First-principles data

1. Ca3Ti2SnO9 (P4/mmm), on the lattice of Pb3Ti2SnO9: PBE0 calculated smallest direct gap 4.508 eV
2. NaLaTi$_2$O$_6$ (I$\bar{4}$2m, tetragonal), under biaxial strain of +1.2% in the (100) plane: rSCAN calculated smallest direct gap 2.323 eV
3. hexagonal GaS: PBE+D3(BJ) calculated smallest direct gap 1.589 eV [observed: smallest direct gap 2.8 eV (298 K, approximate one-photon absorption edge)]
4. TiSnS$_4$ (P3m1, trigonal), at 1 gigapascals: GLLB-SC calculated smallest direct gap 1.151 eV